{"compound": "K4Co(PO4)2", "space_group": "C2/m, #12", "method": "r²SCAN+U", "total magnetic moment per atom [μB per atom]": 0.20}
{"compound": "beta-Li2SO4", "space_group": "P21/c", "method": "DFT-r2SCAN", "K/G": 2.19, "longitudinal sound velocity vL [km/s]": 5.40, "transverse speed of sound [km/s]": 2.87, "average speed of sound [km/s]": 3.21, "θD [K]": 422, "minimum phonon thermal conductivity [W m-1 K-1]": 1.2}
{"compound": "IrPtBi6", "space_group": "C2/m", "method": "r²SCAN+rVV10", "Bi 6p PDOS per atom integrated over occupied states": 3.1, "occupied Bi 6p band center relative to the Fermi level [eV]": -3.26}
{"compound": "Tl3NpSb2Te6", "space_group": "C2/m, #12", "method": "r²SCAN+rVV10", "VB1–VB2 splitting in the spin channel of the VBM [eV]": 0.30}
{"compound": "Ba4YNp3O12", "space_group": "C2/m, #12", "method": "r²SCAN+U", "computed direct gap Eg^dir [eV]": 1.29, "computed Eg^SOC [eV]": 1.03}
{"compound": "Hg3MoSe2F6", "space_group": "P-1, #2", "method": "r²SCAN+U shifted to the HSE06 gap", "refractive index at 589 nm in a direction 27° from the a axis": 2.15, "refractive index n at 4° from [010] (λ = 589 nm)": 2.33, "n(589 nm) at 46° from c": 2.48}
{"compound": "LaIrPtP2", "space_group": "P4/nmm, #129", "method": "DFT-r2SCAN", "V/N [Å³/atom]": 17.5}
{"compound": "Ru5AlSi4", "space_group": "P4/mmm, #123", "method": "DFT-r2SCAN", "V/N [Å³/atom]": 12.5}
{"compound": "LaZnSn", "space_group": "P-6m2, #187", "method": "DFT-r2SCAN", "average Bader charge of La [e]": 1.47, "average Bader charge of Zn [e]": -0.48, "average Bader charge of Sn [e]": -0.99}
{"compound": "Ba2NiSi3", "space_group": "Fmmm, #69", "method": "DFT-r2SCAN", "unscreened Drude plasma energy [eV]": 2.69, "lowest unscreened intraband plasma energy over electric-field directions [eV]": 1.33, "lowest volume plasmon energy Ep [eV]": 11.34, "solar absorptance αs (opaque) [%]": 56, "visible light transmittance of a 10 nm film [%]": 47, "hyperbolic window width [eV]": 0.00}
{"compound": "Mg2Pd2Pt3", "space_group": "C2/m, #12", "method": "DFT-r2SCAN", "EFG Vzz (Mg) [×10²¹ V/m²]": 0.47, "asymmetry parameter of the electric field gradient at Mg": 0.60, "magnitude of the Mg quadrupole coupling constant [MHz]": 2.26, "max. NQR freq. (Mg) [MHz]": 0.640, "EFG Vzz (Pd) [×10²¹ V/m²]": 4.03, "asymmetry parameter of the electric field gradient at Pd": 0.18}
{"compound": "Sr2MnF6", "space_group": "P42/mnm, #136", "method": "r²SCAN+U", "Curie–Weiss temperature [K]": 0.13}